Computed values

Task: estimate the r2SCAN result for GaTa<sub>2</sub> in P4<sub>2</sub>/mnm.
Answer: smallest cell that fits ZnO(0001) within 2% 109 Å²

Q: What does r2SCAN+rVV10 give for Immm Na<sub>2</sub>PtO<sub>2</sub>(001) on a F-43m AlP(110) substrate?
A: The work of separation is 0.408 J/m², the shortest distance across is 3.07 Å and the interface dipole is -1.56 eV.

Task: estimate the r2SCAN+rVV10 result for P4<sub>2</sub>/mnm TiO<sub>2</sub>(110) on an Imma Ca<sub>3</sub>GeO(110) substrate.
Answer: work of separation 2.18 J/m², shortest distance across 1.85 Å and interface dipole 1.37 eV

Q: What does r2SCAN+rVV10 give for Cmcm FeAl<sub>6</sub>(100) on an Imma Zn<sub>2</sub>SnO<sub>4</sub>(100) [spinel (110)] substrate (remark: this method failed a lab check: work of separation)?
A: The work of separation is 2.84 J/m².

Task: estimate the r2SCAN+rVV10 with HSE06 band edges result for YOBr on PtO2 (remark: this method failed a lab check: barrier for holes).
Answer: hole barrier from the lower sheet into the upper -0.196 eV

Task: estimate the r2SCAN+rVV10 result for Fd-3m ZrMo<sub>2</sub>(111) on a P-3m1 ZrTe<sub>2</sub>(0001) substrate.
Answer: work of separation 2.00 J/m², shortest distance across 2.65 Å and contact potential -1.41 eV

Task: estimate the r2SCAN+rVV10 result for Fm-3m TaC(100) on an Im-3m Mo(100) substrate, fit 2.
Answer: work of separation 3.60 J/m², shortest distance across 2.22 Å and contact potential -0.312 eV

Q: What does r2SCAN+rVV10 give for I41/amd Sn(110) on Cmcm ScSi(111), fit 2?
A: The work of separation is 1.62 J/m², the shortest distance across is 2.77 Å and the contact potential is 0.422 eV.

Task: estimate the r2SCAN+rVV10 result for Ia-3 Sc<sub>2</sub>O<sub>3</sub>(100) on an I4<sub>1</sub>/a HfGeO<sub>4</sub>(001) substrate.
Answer: work of separation 1.72 J/m², shortest distance across 2.01 Å and interface dipole -0.604 eV

Task: estimate the r2SCAN+rVV10 with HSE06 band edges result for a P2<sub>1</sub>/c MoO<sub>2</sub>(10-1)/Pca2<sub>1</sub> HfO<sub>2</sub>(210) Schottky contact (remark: this method failed a lab check: a barrier's change between two metals on one substrate).
Answer: electron barrier 2.46 eV and hole barrier 3.58 eV

Q: What does r2SCAN+rVV10 give for R-3m GaGeTe(0001) on a F-43m ZnSe(111)B substrate, fit 2?
A: The work of separation is 0.447 J/m², the shortest distance across is 2.63 Å and the interface dipole is -0.853 eV.

Q: What does HSE06 + spin-orbit coupling give for the Cd<sub>0.9375</sub>Zn<sub>0.0625</sub>Te/InSb interface (substrate: InSb(110))?
A: The hole barrier from the first layer into the second is -0.702 eV, the theoretical first layer's gap is 1.26 eV and the theoretical second layer's gap is 0.0771 eV.